formula	case	method	remark	net Mo deposition per ALD cycle at 100 °C [atoms/nm²]	net Mo deposition per ALD cycle at 200 °C [atoms/nm²]	net Mo deposition per ALD cycle at 300 °C [atoms/nm²]	net Mo deposition per ALD cycle at 400 °C [atoms/nm²]
thermal atomic layer deposition of Mo on Mo(110) from MoOCl4 and CH3CH2OH, with MoOCl4 dosed first	doses: 10 Pa for 2 s then 100 Pa for 10 s, with 5 s purges	a mean-field microkinetic model on r²SCAN+rVV10//rev-vdW-DF2 (worse than guessing on published processes)	this model missed its lab check; saturation is unsure, as dense layers rebuild the surface; no growth of Mo, with solid MoO2 favoured; that may be false, as this functional puts deposition too far uphill	0.00	0.00	0.00	0.00